DFT results

B1WC gives rhombohedral BaAs2B2O7 (No. 155) a theoretical E_g (direct) of 5.338 eV.
r²SCANh gives GaB2P3 (P3m1) (+1.6% biaxial strain in the (0001) plane) a theoretical E_g (direct) of 1.966 eV, an elastic strain energy of 6.638 meV per atom and a mean in-plane stress σ_∥ (positive = tensile) of 4.649 GPa.
DFT (PBEsol) gives tetragonal HfRu2B2 (No. 139) (at 4 GPa) a V/N of 11.7 Å³ per atom.
DFT-LDA predicts that rhombohedral LiScSn2O6 (No. 146) (uniaxial strain ∥ [0001]: +2.4%, transverse dimensions constant) has a theoretical E_g (direct) of 2.649 eV.
DFT (r2SCAN) gives rhombohedral KTlSn2Br6 (No. 146) (remark: doubtful: it relaxed to a cell whose proportions differ from the given one's by over 8%) an average high-frequency dielectric constant of 3.981 and a static refractive index n(0) averaged over directions of 1.995.
DFT (r2SCAN) predicts that monoclinic ordered In3Se0.5S1.5 (No. 6) has a ΔH_f of -0.50 eV/atom.
r²SCAN+rVV10 predicts that orthorhombic V2Mo3 (No. 69) has a V/N of 14.5 Å³ per atom.
Measurements on unstrained ZnSnP2 (I-42d) find a band gap of 1.45 eV (298 K). DFT-LDA predicts that tetragonal ZnSnP2 (No. 115) ((001)-plane biaxial strain: +1.6%) has a theoretical E_g (direct) of 0.401 eV.
DFT-LDA predicts that monoclinic Pt2CuAl5 (No. 6) has a mean density of states in a window of roughly ±0.2 eV centred on E_F of 0.284 states/eV per atom.
HSE06+D3(BJ) predicts that HfSn2S6 (R-3) (at 2 GPa) (remark: without LO-TO splitting) has a highest optical phonon frequency at Γ of 352 cm⁻¹.
PET-OMAD-S (machine-learned potential) predicts that monoclinic Al2NP (No. 8) has a softest optical mode frequency at q = 0 (negative if unstable) of 130.7 cm⁻¹.
EAM (force field) predicts that L10 NiFe (shear strain of +1.2% between the [001] and [100] directions) has an elastic strain energy of 0.520 meV per atom and a tangential stress of 1.224 GPa.
MS2 gives orthorhombic ZnSc2In (No. 47) a ΔH_f of -0.47 eV/atom.
DFT-LDA predicts that hexagonal CsSrCO3F (No. 187) (remark: doubtful: it includes the strain energy of another functional's geometry) has a ΔH_f of -2.70 eV/atom.
DFT (PBEsol) predicts that hexagonal ScTe (No. 194) ((0001) biaxial strain, ε_∥ = +1.6%, ε_⊥ = 0) (remark: without LO-TO splitting) has a highest optical phonon frequency at Γ of 218 cm⁻¹.
HISS predicts that hexagonal CsScS2 (No. 194) (-1.5% [1-100] uniaxial strain) has a V/N of 25.4 Å³ per atom.
LAK gives TiNi2Ge (P63/mmc) (remark: doubtful: it includes the strain energy of another functional's geometry) a ΔH_f of -0.44 eV/atom.
PET-OMat-S+D3(BJ) (machine-learned potential) predicts that rhombohedral Cs5CuSb2 (No. 166) (remark: without LO-TO splitting) has a highest optical phonon frequency at Γ of 220 cm⁻¹.
DFT (r2SCAN) predicts that tetragonal K2Po (No. 139) has an average high-frequency dielectric constant of 3.579, a static refractive index n(0) averaged over directions of 1.892 and an extraordinary minus ordinary refractive index of 0.000.
TM gives In2Se (P-3m1) (-1% biaxial strain in the (11-20) plane) a V/N of 25.4 Å³ per atom.
DFT (PBEsol) predicts that trigonal SrMgZn2Ga2 (No. 164) has a softest optical mode frequency at q = 0 (negative if unstable) of 62.99 cm⁻¹, a phonon-induced electrical resistivity parallel to the basal plane at 300 K of 16.92 μΩ cm, a ρ_ph(300 K) along c of 26.08 μΩ cm, an electron-phonon coupling constant λ of 0.433 and an electron mean free path at 300 K of 8.506 nm.
DFT (r2SCAN) gives Pb3HgSn2Te6 (Amm2) (remark: without LO-TO splitting) a highest optical phonon frequency at Γ of 103 cm⁻¹.
DFT (PBEsol) gives LuSF (Cmcm) an ε(0) of 23.7.
r²SCAN+rVV10 gives cubic Cr3Si (No. 225) (remark: doubtful) a mean density of states in a window of roughly ±0.2 eV centred on E_F of 0.670 states/eV per atom, a ⟨v_F⟩ of 2.488 10⁵ m/s, a spin polarisation in the vicinity of the Fermi level of -99.98 % and a maximum local spin moment of 2.227 μB.